| formula | system | method | remark | result |
|---|---|---|---|---|
| rearranged form of bare β-Si3N4(0001), after adsorbing 0.7 HF per nm² | reaction HF(g) → HF(surface, split or whole), 1.50 nm² cell | HSE06//r²SCAN+rVV10 | not checked against measurements; its edge-sharing tetrahedra may be unusually reactive | ΔEr averaged over coverage from 0 to this value -4.13 eV |
| diamond(100)-(2×1), with one H on each dimer atom, after replacing 1.0 H per nm² by F | reaction H(surface) + HF(g) → F(surface) + H2(g), 1.01 nm² cell | HSE06//r²SCAN+rVV10 | r2SCAN+rVV10 missed its lab check on metals | ΔEr averaged over coverage from 0 to this value 0.84 eV |
| initially bare C-type (bixbyite) Y2O3(111) after 2-for-1 substitution of Br for O at 4.6 O sites per square nanometer | reaction O(surface) + Br2(g) → 2 Br(surface) + 1/2 O2(g), 1.94 nm² slab cell | rev-vdW-DF2//r²SCAN+rVV10 | not checked against measurements; a rebuilt layer, which a real surface needn't reach | ΔEr averaged over coverage from 0 to this value -0.72 eV |
| initially bare amorphous HfO2, after adsorbing 7.5 HCl per nm² | reaction HCl(g) → HCl(surface, split or whole), 1.20 nm² cell | rev-vdW-DF2//r²SCAN+rVV10 | not checked against measurements; a rebuilt layer, which a real surface needn't reach; one patch of a glass that a learned potential made | coverage-averaged reaction energy, 5.0 nm⁻² → this coverage -0.68 eV |
| F/HfN(100) with 29.4 F atoms nm⁻² adsorbed on the originally clean surface | reaction 1/2 F2(g) → F(surface), 0.81 nm² slab cell | rev-vdW-DF2//r²SCAN+rVV10 | not checked against measurements; a rebuilt layer, which a real surface needn't reach; the slab may be too thin | ΔEr averaged over coverage from 0 to this value -4.13 eV; coverage-averaged reaction energy, 19.6 nm⁻² → this coverage -3.41 eV |
| initially bare W(110), after adsorbing 7.1 S per nm² | reaction H2S(g) → S(surface) + H2(g), 0.85 nm² cell | r²SCAN+rVV10 | this method missed its lab check | ΔEr averaged over coverage from 0 to this value -3.08 eV |
| Ru(10-10) slab, initially bare, with N surface coverage of 4.4 atoms per square nanometre | reaction N(g) → N(surface), 0.92 nm² slab cell | RPBE//r²SCAN+rVV10 | r2SCAN+rVV10 missed its lab check; r2SCAN+rVV10's magnetism here may be an artefact | ΔEr averaged over coverage from 0 to this value -5.40 eV |
| Au(111) slab, initially bare, with O surface coverage of 13.7 atoms per square nanometre | reaction 1/2 O2(g) → O(surface), 0.87 nm² slab cell | rev-vdW-DF2//r²SCAN+rVV10 | r2SCAN+rVV10 missed its lab check; a rebuilt layer, which a real surface needn't reach | ΔEr averaged over coverage from 0 to this value -0.12 eV; coverage-averaged reaction energy, 10.3 nm⁻² → this coverage 0.02 eV |
| OH/H-terminated Ge(100)-(2×1), one OH and one H per dimer with the OH all on one side of the row, with 1.6 OH per nm² replaced by Cl | reaction OH(surface) + 1/2 Cl2(g) → Cl(surface) + 1/2 O2(g) + 1/2 H2(g), 1.28 nm² slab cell | rev-vdW-DF2//r²SCAN+rVV10 | r2SCAN+rVV10 missed its lab check on metals | ΔEr averaged over coverage from 0 to this value 0.94 eV |
| clean Si0.5Ge0.5(100)-p(2×2) with asymmetric dimers after uptake of 3.3 O/nm² | reaction O(g) → O(surface), 1.23 nm² slab cell | rev-vdW-DF2//r²SCAN+rVV10 | r2SCAN+rVV10 missed its lab check on metals; a rebuilt layer, which a real surface needn't reach; one random arrangement of the alloy | ΔEr averaged over coverage from 0 to this value -6.86 eV |
| initially bare tetragonal SrTiO3(001), TiO2-ended, after adsorbing 14.9 HF per nm² | reaction HF(g) → HF(surface, split or whole), 1.21 nm² cell | rev-vdW-DF2//r²SCAN+rVV10 | not checked against measurements; a rebuilt layer, which a real surface needn't reach | ΔEr averaged over coverage from 0 to this value -1.29 eV; coverage-averaged reaction energy, 9.9 nm⁻² → this coverage -0.88 eV |
| hydroxylated (111) surface of MgO bearing 13.1 bridging OH groups per nm², following replacement of 13.1 of these groups per nm² with chlorine | reaction OH(surface) + HCl(g) → Cl(surface) + H2O(g), 0.92 nm² slab cell | rev-vdW-DF2//r²SCAN+rVV10 | not checked against measurements; a rebuilt layer, which a real surface needn't reach | coverage-averaged reaction energy, 9.8 nm⁻² → this coverage 0.31 eV |
| Nb(110) slab, initially bare, with I surface coverage of 13.0 atoms per square nanometre | reaction I(g) → I(surface), 0.92 nm² slab cell | r²SCAN+rVV10 | this method missed its lab check; a rebuilt layer, which a real surface needn't reach | ΔEr averaged over coverage from 0 to this value -2.84 eV |
| 4H-SiC(11-20), clean before adsorbing 22.4 H nm⁻² | reaction H(g) → H(surface), 1.07 nm² slab cell | RPBE//r²SCAN+rVV10 | r2SCAN+rVV10 missed its lab check on metals; a rebuilt layer, which a real surface needn't reach | ΔEr averaged over coverage from 0 to this value -2.96 eV |
| rearranged form of bare monoclinic ZrO2(001), after replacing 2.8 O per nm² by S | reaction O(surface) + H2S(g) → S(surface) + H2O(g), 1.07 nm² slab cell | RPBE//r²SCAN+rVV10 | not checked against measurements | ΔEr averaged over coverage from 0 to this value -0.05 eV; coverage-averaged reaction energy, 0.9 nm⁻² → this coverage -0.04 eV |
| HF/fluorinated α-Al2O3(0001), θ(HF) = 5.8 nm⁻², bridging F before adsorption 15.3 nm⁻² | reaction HF(g) → HF(surface, split or whole), 1.37 nm² slab cell | RPBE//r²SCAN+rVV10 | not checked against measurements; a rebuilt layer, which a real surface needn't reach | ΔEr averaged over coverage from 0 to this value -0.50 eV; coverage-averaged reaction energy, 4.4 nm⁻² → this coverage -0.39 eV |